Simulation summary

Fe3Ni3H2 (Cmmm, no. 65) | r2SCAN | net magnetic moment μ 1.3 Bohr magnetons per atom
Fe7Sb (Im-3m, no. 229) | r2SCAN | net magnetic moment μ 2.3 Bohr magnetons per atom
Gd6PdGa3 (Immm, no. 71) | r2SCAN | net magnetic moment μ 4.8 Bohr magnetons per atom
NaAg(NO2)2 (Cm) | r2SCAN | net magnetic moment μ 0.0 Bohr magnetons per atom
CsAgF6 (R-3, no. 148) | r²SCAN+rVV10 | net magnetic moment μ 0.0 Bohr magnetons per atom
CsMgCo2O6 (P-1, no. 2) | r2SCAN (remark: the magnetic order is undecided) | net magnetic moment μ 0.3 Bohr magnetons per atom
GdZnIn (P63/mmc, no. 194) | r2SCAN | net magnetic moment μ 2.5 Bohr magnetons per atom
Y2MgCd (Fm-3m) | r2SCAN | net magnetic moment μ 0.1 Bohr magnetons per atom